According to LAK on r²SCAN geometries, an O atom (bonded to 1 In, 1 Ga and 2 Zn; 3.14 Å from the defect) at an O vacancy holding two H (charge 0; as two H on metals; the missing O was bonded to 2 In and 1 Ga; nearest metals Ga at 1.9 Å, In at 2.3 Å, In at 2.3 Å, In at 3.5 Å and Zn at 4.0 Å) in low-density a-InGaZnO4 model with ρ = 4.75 g·cm⁻³ (remark: such values missed their lab check; a learned potential made the glass) has a quadrupole coupling C_Q of ¹⁷O of -3.18 MHz.